First-principles data

- cesium phosphide CsP₁₅ in P1̄: r2SCAN+rVV10 hole DOS effective mass 4.7 m_e, 300 K effective density of valence-band states NV 2.5e+20 cm⁻³, energy offset between the first and second valence bands 0.07 eV